Computed values

At the BEEF-vdW level, PbGe3 (Cmcm) shows an E_f of 0.16 eV atom⁻¹.
At the r2SCAN level, VPtGa (P63/mmc) (remark: not the ground state; doubtful) shows an E_f of -0.51 eV atom⁻¹.
According to HSE06, BAs (P63/mmc) (remark: doubtful: it includes the strain energy of another functional's geometry) has an E_f of 1.06 eV atom⁻¹.
According to optB88-vdW, Al7P4Sb3 (R3m) (remark: doubtful: it includes the strain energy of another functional's geometry) has an E_f of -0.45 eV atom⁻¹.
At the rev-vdW-DF2 level, Zn2Cd2STe3 (C2) (remark: doubtful: it includes the strain energy of another functional's geometry) shows an E_f of -0.48 eV atom⁻¹.
At the PET-OMAD-S (machine-learned potential) level, CdPbSe2 (Pmc21) shows an E_f of -0.44 eV atom⁻¹.
According to r²SCAN+SOC, IrCu2 (Immm) has an E_f of 0.15 eV atom⁻¹.
At the PET-MAD-S 1.6 (machine-learned potential) level, Cd6S2Te3Se (Cm) shows an E_f of -0.65 eV atom⁻¹.
According to HSE06, Ni5Sn (Cmmm) has an E_f of 0.02 eV atom⁻¹.
At the OFR2 level, W2Nb4C5Si (P3m1) (remark: doubtful: it includes the strain energy of another functional's geometry) shows an E_f of -0.26 eV atom⁻¹.
According to optB88-vdW, MoWTi2Si4 (Pmm2) (remark: doubtful: it includes the strain energy of another functional's geometry) has an E_f of -0.19 eV atom⁻¹.
According to LDA, HgAl4Sb4S (R3m) (remark: doubtful: it includes the strain energy of another functional's geometry) has an E_f of -0.21 eV atom⁻¹.
At the HSE06 level, Hf5AlC2 (P-6m2) (remark: doubtful: it includes the strain energy of another functional's geometry) shows an E_f of -0.67 eV atom⁻¹.
At the PBEsol level, SrLu2O4 (Fd-3m) shows an E_f of -3.38 eV atom⁻¹.
According to HSE06, Mg4Nb2Pd3Au3 (I4/mmm) has an E_f of -0.52 eV atom⁻¹.
According to MACE-MPA-0 (machine-learned potential), RuCu2Al4 (I4/mmm) has an E_f of -0.34 eV atom⁻¹.
At the r²SCAN+rVV10 level, α-WO3 (P4/ncc) shows an E_f of -2.32 eV atom⁻¹. Experiment gives WO3 (P21/c) a formation enthalpy of -201.45 kcal/mol (298 K, yellow form).
At the HSE06 level, AgCu2Sn (I-4m2) (remark: doubtful: it includes the strain energy of another functional's geometry) shows an E_f of 0.04 eV atom⁻¹.
At the PBEsol level, Ti2Pt3 (I4/mmm) shows an E_f of -0.85 eV atom⁻¹.
At the r2SCAN level, Mg2NH (R-3m) shows an E_f of -0.64 eV atom⁻¹.
According to r²SCAN+rVV10, Sc2MnFeAu8 (I4/mmm) has an E_f of -0.48 eV atom⁻¹.
According to BLYP, VW2CN2 (Amm2) (remark: doubtful: it includes the strain energy of another functional's geometry) has an E_f of -0.47 eV atom⁻¹.
According to r2SCAN, Y2Ag2ZnHgGa4 (C222) has an E_f of -0.44 eV atom⁻¹.
According to PBEsol, Co2MnNiB2 (Fmm2) has an E_f of -0.31 eV atom⁻¹.
According to PET-MAD-S 1.6 (machine-learned potential), SrYAgSe3 (C2/m) has an E_f of -1.76 eV atom⁻¹.
At the SevenNet-l3i5 (machine-learned potential) level, AlBiO4 (Cmmm) shows an E_f of -1.65 eV atom⁻¹.
According to r2SCAN, Ta2ZrTiN4 (P3m1) has an E_f of -1.54 eV atom⁻¹.
At the r2SCAN level, Ba5CaSr3Mg3 (Cmm2) shows an E_f of -0.02 eV atom⁻¹.
At the r²SCAN+SOC level, Pd3Ge (I4/mcm) shows an E_f of -0.42 eV atom⁻¹.
According to r2SCAN, MgZrNi2 (Fm-3m) has an E_f of -0.31 eV atom⁻¹.
According to r2SCAN, NbPd2P2 (P-3m1) has an E_f of -0.59 eV atom⁻¹.
According to r2SCAN, HfW2N (P4/nmm) has an E_f of -0.89 eV atom⁻¹.